Computed values

Within PBEsol, SiCO$_{4}$ (P1) is found to have a unit-cell edge length a of 4.418 Å, a cell parameter along the b axis of 6.116 Å, a lattice parameter c of 6.179 Å, a density of 2.423 g cm⁻³, a mean nearest-neighbour distance of 1.444 Å and a mean Si–neighbor distance (4 nearest neighbors) of 1.638 Å.